At the r2SCAN level, monoclinic Zn2Ir4Ba3 (space group C2/m, no. 12) shows a magnitude of the Ir spin magnetic moment with spin-orbit coupling of 0.21 μ_B and a total spin moment (SOC included) of 0.81 μB per formula unit.
At the r2SCAN+rVV10 level, monoclinic PtPdBa4Cl2 (space group P2/m, no. 10) shows a Drude plasma frequency of 2.81 eV, a root-mean-square Fermi velocity of 4.06 ×10⁵ m/s, a ρ·λ of 26.3 ×10⁻¹⁶ Ω m², a plasma frequency along the direction where it is lowest of 1.35 eV, a maximum plasma energy ħω_p of 3.33 eV and a ρλ along the most favorable axis of 19.1 ×10⁻¹⁶ Ω m².
At the r2SCAN+rVV10 level, monoclinic Sc5SiTe5 (space group C2/m, no. 12) shows an average Bader charge of Sc of 1.62 e, an average Bader charge of Si of -1.95 e and an average Bader charge of Te of -1.23 e.
According to r2SCAN+U, rhombohedral V3TiLi2O8 (space group R-3m, no. 166) has an on-site magnetic moment m_Ti of 0.08 μ_B and an on-site magnetic moment m_V of 1.31 μ_B.
At the r2SCAN level, beta-WSi2 shows an energy separation between the two highest valence bands of 1.20 eV.
At the r2SCAN+U+rVV10 shifted to the HSE06 gap level, orthorhombic Mn2CuPbCl8 (space group Cmmm, no. 65) shows a RI (long-wavelength limit) of 2.04, an optical permittivity ε_opt of 4.16, an index of refraction at 589 nm of 2.28, a long-wavelength refractive-index anisotropy of 0.283, a double refraction for 589 nm light of 0.637 and a direct optical absorption onset E_onset at 1 μm⁻¹ of 1.67 eV.
At the r2SCAN level, rhombohedral Ru3YSi7 (space group R-3c, no. 167) shows a closest Ru–Si contact distance of 2.43 Å and a closest Y–Ru contact distance of 3.04 Å.
At the r2SCAN+rVV10 level, orthorhombic C10H10CdCl2N2S2 (space group Fdd2, no. 43) shows a per-atom electron population of the occupied C(2p) states of 2.7, an occupied C 2p band centre relative to the VBM of -5.40 eV, a per-atom electron population of the occupied S(3p) states of 4.5, an occupied S 3p band centre relative to the VBM of -1.76 eV, a per-atom electron population of the occupied Cl(3p) states of 5.7 and an occupied Cl 3p band centre relative to the VBM of -1.80 eV.
At the r2SCAN level, Sr2CaMg2 (space group P21/m) shows an average Bader charge of Sr of 1.02 e, an average Bader charge of Ca of 1.06 e and an average Bader charge of Mg of -1.55 e.
At the r2SCAN level, monoclinic Cu2Zr4S (space group C2/m, no. 12) shows a shear modulus of elasticity of 49.7 GPa, an E of 132 GPa, a Poisson coefficient of 0.32, a density of 6.59 g/cm^3, a bulk modulus −V(∂P/∂V) of 124 GPa and a universal anisotropy factor A_U of 0.80.
At the HSE06 level, Ca2HgPb (space group Fm-3m) shows a calculated fundamental gap including spin–orbit effects of 0.11 eV.
At the r2SCAN+rVV10 level, monoclinic Sr8P2N3 (space group C2/m, no. 12) shows an average Bader charge of Sr of 1.33 e, an average Bader charge of P of -2.15 e and an average Bader charge of N of -2.02 e.
According to r2SCAN, YScZnGa (space group F-43m) has a reflection dip wavelength λ_dip of 470 nm and a reflectance at the dip minimum of 49 %.
According to r2SCAN, Na2MnNpS4 (space group P2/m) has a m*_h,b of 0.87 m_0 and an effective mass of holes in the [101] direction of 1.5 m_0.
At the r2SCAN+rVV10 level, monoclinic HfAg2Na2Te4 (space group C2/m, no. 12) shows a formation energy from the elements of -0.7 eV atom⁻¹.
According to r2SCAN+rVV10, orthorhombic Ag2TeSe2S (space group Cmc21, no. 36) has an electron effective mass along the a axis of 0.55 m_0, an electron effective mass m_e* along the c direction of 1.9 m_0 and a conduction-band effective mass along b of 2.3 m_0.
According to r2SCAN, RbSbB2O6 (space group Cc) has a principal EFG component V_zz at the Rb site of -4.60 ×10²¹ V/m², a η of the EFG at Rb of 0.21, a Rb quadrupolar coupling constant C_Q (absolute value) of 14.9 MHz, a frequency of the uppermost Rb NQR line of 7.49 MHz, a principal EFG component V_zz at the Sb site of -6.92 ×10²¹ V/m² and a η of the EFG at Sb of 0.85.
At the HSE06 level, orthorhombic NbO5As (space group Pnma, no. 62) shows a calculated bandgap of 4.0 eV.
At the r2SCAN level, Y8CuAg2 (space group C2/m) shows a saturation magnetisation μ_0M_s of 0.025 T and a P(E_F) of 4 %.
At the r2SCAN level, orthorhombic Zn6ScCa5 (space group Cmmm, no. 65) shows a formation energy from the elements of -0.2 eV atom⁻¹.
At the r2SCAN+rVV10 level, Na2MgZrTe4 (space group P2/m) shows a m*_h,b of 0.27 m_0, a hole effective mass along [100] of 0.41 m_0 and an effective mass of holes along c* of 3.3 m_0.
According to r2SCAN, monoclinic SnMnCu2Se2S2 (space group C2, no. 5) has a Mn quadrupolar coupling constant C_Q (absolute value) of 11.2 MHz, a frequency of the uppermost Mn NQR line of 3.13 MHz, a principal EFG component V_zz at the Sn site of -1.66 ×10²¹ V/m², a η of the EFG at Sn of 0.81, a principal EFG component V_zz at the Se site of 27.2 ×10²¹ V/m² and a η of the EFG at Se of 0.04.
According to r2SCAN, orthorhombic Pd3TiSc2 (space group Cmmm, no. 65) has an imaginary part of the dielectric constant due to interband transitions at 0.5 eV of 45, an imaginary part of the dielectric constant due to interband transitions at 0.75 eV of 28, an imaginary part of the dielectric constant due to interband transitions at 1 eV of 28, an imaginary part of the dielectric constant due to interband transitions at 1.25 eV of 28, an imaginary part of the dielectric constant due to interband transitions at 1.5 eV of 17 and an imaginary part of the dielectric constant due to interband transitions at 2 eV of 8.2.
According to r2SCAN with spin–orbit coupling, orthorhombic WNiRb2S4 (space group Fddd, no. 70) has an energy separation of the spin-split valence bands of 0.00 meV, a valence-band spin-splitting strength α_v of 0.00 eV Å, a CB spin splitting of 0.00 meV and a spin-splitting strength α in the conduction band of 0.00 eV Å.
According to r2SCAN+rVV10, orthorhombic ZnBrCl (space group Cmc21, no. 36) has a conduction-band effective mass of 0.36 m_0.
According to r2SCAN, tetragonal AlGaPt2Fe2Ti2 (space group P-4m2, no. 115) has a 3d-projected local density of states at the Fermi level per eV per titanium atom of 0.37, a 3d-projected local density of states at the Fermi level per eV per iron atom of 0.50, a 5d-projected local density of states at the Fermi level per eV per platinum atom of 0.15, a 4s-projected local density of states at the Fermi level per eV per gallium atom of 0.021, a 4p-projected local density of states at the Fermi level per eV per gallium atom of 0.14 and a 3p-projected local density of states at the Fermi level per eV per aluminum atom of 0.15.
At the r2SCAN level, cubic PdNi5Se8 (space group F-43m, no. 216) shows a volume per atom of 18 Å³ per atom.
According to r2SCAN, orthorhombic Zn2CuBa (space group Cmcm, no. 63) has a volume per atom of 23 Å³ per atom.
At the r2SCAN level, FeAl6Ge2 (space group P-62m) shows a principal EFG component V_zz at the Fe site of 7.87 ×10²¹ V/m², a η of the EFG at Fe of 0.03, a principal EFG component V_zz at the Ge site of 3.53 ×10²¹ V/m², a η of the EFG at Ge of 0.04, a Ge quadrupolar coupling constant C_Q (absolute value) of 16.7 MHz and a frequency of the uppermost Ge NQR line of 2.79 MHz.
At the HSE06 level, zinc-blende BePo shows a calculated bandgap of 2.2 eV.
According to r2SCAN, monoclinic Pu2CeLiS4 (space group P2/m, no. 10) has a per-atom electron population of the occupied Ce(5d) states of 2.0, a per-atom electron population of the occupied Ce(4f) states of 1.2, an occupied Ce 4f band center relative to the Fermi level of -0.59 eV, a per-atom electron population of the occupied Pu(6d) states of 2.1, a per-atom electron population of the occupied Pu(5f) states of 5.5 and an occupied Pu 5f band center relative to the Fermi level of -1.07 eV.
At the r2SCAN+rVV10 level, CsHoS2 (space group R-3m) (remark: 4f levels left out) shows an energy above the convex hull of 0.0 meV/atom and a density of 5.33 g/cm^3.